When HfMoN2 (100) in Pnma (5.4 Å film) is calculated with BLYP, the density of states within about 0.2 eV of the Fermi level is 0.454 states/eV per atom.

When LaNiPt3Ga6 in P-6m2 is calculated with HSE06, the computed band gap is 0.00 eV.

When ThZrTiO6 in Cm is calculated with HSE06, the shortest distance between two atoms is 1.845 Å.

When Ruddlesden–Popper NaLaTiO4 (100) (3.7 Å film) is calculated with HSE12s, the electron affinity is 1.46 eV.

When Ir2CoAl in P3m1 is calculated with LDA, the density of states within about 0.2 eV of the Fermi level is 1.092 states/eV per atom, the mean Fermi velocity is 2.732 10⁵ m/s, the spin polarisation near the Fermi level is -0.31 % and the largest spin moment on one atom is 0.589 μB.

We ran MS-PBEl on the point defect Hf_Ti in Ti3Si in Pm-3n (1 in 24) (remark: doubtful: it includes the strain energy of another functional's geometry) and found that its substitution energy is 0.33 eV.

When CoFe (110) in Pm-3m (9.9 Å film) is calculated with TM, the work function is 5.00 eV.

When the point defect F_i^{0} in Hf2ZrGeO8 in I-42m (24-atom cell) is calculated with PBEsol, the net spin moment of the cell is 0.905 μB and the largest spin moment on one atom is 0.091 μB.

When Bi2SnO5 in Cmc21 is calculated with LAK (remark: doubtful: it includes the strain energy of another functional's geometry), the formation energy is -1.54 eV per atom.

We ran r2SCAN on neutral vanadium on the manganese site in V2MoMn in P4/mmm (32-atom cell, from the pure elements) and found that its formation energy is -0.09 eV.

When the point defect V_Ir^{0} in MgFeIr2 in P4/mmm (32-atom cell, from the pure elements) is calculated with MS-B86bl (remark: doubtful: it includes the strain energy of another functional's geometry), the formation energy is 1.91 eV.

We ran r2SCAN on the (110) surface of FeSi2 in Fm-3m (5.7 Å film) and found that its density of states within about 0.2 eV of the Fermi level is 0.657 states/eV per atom.

When RuRhCoAl in P3m1 is calculated with PET-OMat-S (machine-learned potential), the bulk modulus is 192 GPa.

We ran r2SCAN+SOC on Mg5La4Y (101) in P4/mmm (11.4 Å film) (remark: doubtful: it includes the strain energy of another functional's geometry) and found that its surface energy is 0.94 J/m².

When the point defect Mo_V in VRu2Si in P4/mmm (1 in 8) is calculated with optB88-vdW (remark: doubtful: it includes the strain energy of another functional's geometry), the substitution energy is 1.81 eV.

When a (11-20) slab of PdSe2 (about 8 Å thick) is calculated with HSE06, the density of states within about 0.2 eV of the Fermi level is 0.345 states/eV per atom.